First-principles data

[PBEsol+SOC] CrCuCoS4 (P222, No. 16) (remark: doubtful: it includes the strain energy of another functional's geometry): E_mix (ref. Cu2CrS4 and Co2CrS4, both P-42m) = 11.57 meV atom⁻¹